Calculated properties

When Ti8C5 [R-3m] is calculated with r2SCAN+DMFT at 600 K with a fixed double counting, paramagnetic, the paramagnet's gap by DMFT is 0.0 eV, the mass enhancement by DMFT is 1.13, the electronic heat capacity coefficient γ by DMFT, per formula unit is 6.9 mJ/(mol K²), the largest instantaneous local moment along one axis by DMFT is 1.54 μB and the paramagnet's largest lasting local moment along one axis by DMFT is 0.08 μB.
When lanthanum nickel germanide (La4Ni3Ge) [Pmm2] is calculated with r2SCAN+DMFT at 600 K with a fixed double counting, paramagnetic, the paramagnet's gap by DMFT is 0.0 eV, the mass enhancement by DMFT is 1.11, the electronic heat capacity coefficient γ by DMFT, per formula unit is 18.3 mJ/(mol K²), the largest instantaneous local moment along one axis by DMFT is 1.00 μB and the paramagnet's largest lasting local moment along one axis by DMFT is 0.06 μB.
We ran PBEsol+DMFT at 600 K with a fixed double counting, paramagnetic on titanium tantalum boride (Ti2Ta3B6) [Amm2] (double counting: fixed, bands: pbesol, kelvin: 600) and found that its paramagnet's gap by DMFT is 0.0 eV, its mass enhancement by DMFT is 1.10, its electronic heat capacity coefficient γ by DMFT, per formula unit is 5.2 mJ/(mol K²), its paramagnet's largest lasting local moment along one axis by DMFT is 0.10 μB and its largest instantaneous local moment along one axis by DMFT is 1.56 μB.
When Heusler Co2MnSi [Fm-3m] (double counting: fixed, bands: pbesol, kelvin: 600) is calculated with PBEsol+DMFT at 600 K with a fixed double counting, paramagnetic, the paramagnet's gap by DMFT is 0.0 eV, the lasting local moment by DMFT is 3.30 μB and the largest instantaneous local moment along one axis by DMFT is 3.50 μB. As measured, Co2MnSi (full-Heusler, Fm-3m) has a band gap of 0 eV (metallic, no gap).